First-principles data

Within DFT (r2SCAN), La(CN₂)Br in P2₁/m, #11 is found to have a NN C–N separation of 1.21 Å, a NN La–N separation of 2.58 Å and a NN C–Br separation of 3.18 Å.

Within DFT (r2SCAN), Ni₉InSi₂ in P4/mmm, #123 is found to have a NN Ni–Si separation of 2.40 Å, a shortest Ni–Ni bond length of 2.43 Å and a NN Ni–In separation of 2.51 Å.

V₆Ga₂P in P6̄2m, #189 was studied in DFT (r2SCAN), where its NN V–P separation equals 2.33 Å and its NN V–Ga separation equals 2.57 Å.

Within r2SCAN+rVV10, AlCrSe₃ in P2₁/m, #11 is found to have a NN Al–Se separation of 2.33 Å and a NN Cr–Se separation of 2.53 Å.

Within DFT (r2SCAN), Li2CeYSe4 in P2/m is found to have a NN Li–Se separation of 2.84 Å, a NN Y–Se separation of 2.87 Å and a NN Ce–Se separation of 2.95 Å.

Within DFT (r2SCAN), Dy5Ru19P12 in P-62m is found to have a NN Ru–P separation of 2.26 Å, a NN Dy–P separation of 2.96 Å and a NN Dy–Ru separation of 3.02 Å.

Within DFT (r2SCAN), BaRhPdSn₂ in I4̄m2, #119 is found to have a NN Pd–Sn separation of 2.64 Å, a NN Rh–Sn separation of 2.64 Å and a NN Ba–Rh separation of 3.69 Å.

Cu₃Ni₄ZrO₁₂ in Im3̄, #204 was studied in r2SCAN+U, where its NN Cu–O separation equals 1.89 Å, its NN Ni–O separation equals 1.92 Å and its NN Zr–O separation equals 2.44 Å.

KGaGe in P6̄m2, #187 was studied in DFT (r2SCAN), where its NN Ga–Ge separation equals 2.43 Å and its NN K–Ga separation equals 3.65 Å.

Rb₃LiCu₂Br₈ in P3̄m1, #164 was studied in r2SCAN+rVV10, where its NN Cu–Br separation equals 2.31 Å, its NN Li–Br separation equals 2.68 Å and its NN Rb–Br separation equals 3.28 Å.

Within DFT (r2SCAN), ZrNbSb in I4/mmm, #139 is found to have a shortest Nb–Nb bond length of 2.91 Å, a NN Nb–Sb separation of 2.92 Å and a NN Zr–Sb separation of 2.94 Å.

Within DFT (r2SCAN), Mn2VGa in P4/mmm is found to have a NN Mn–V separation of 2.62 Å and a NN Mn–Ga separation of 2.66 Å.

Mg₁₆GaAl₁₂ in R3m, #160 was studied in DFT (r2SCAN), where its shortest Al–Al bond length equals 2.67 Å, its NN Mg–Al separation equals 2.86 Å, its NN Mg–Ga separation equals 2.86 Å and its shortest Mg–Mg bond length equals 3.00 Å.

Within r2SCAN+rVV10, La₃CSb in Pm3̄m, #221 is found to have a NN La–C separation of 2.58 Å and a NN La–Sb separation of 3.65 Å.

Li₃Ce₂PaS₆ in C2/m, #12 was studied in DFT (r2SCAN), where its NN Li–S separation equals 2.68 Å, its NN Pa–S separation equals 2.77 Å and its NN Ce–S separation equals 2.87 Å.

Within DFT (r2SCAN), GdTbCu₂O₄ in P3̄m1, #164 is found to have a NN Cu–O separation of 1.80 Å, a NN Tb–O separation of 2.31 Å and a NN Gd–O separation of 2.32 Å.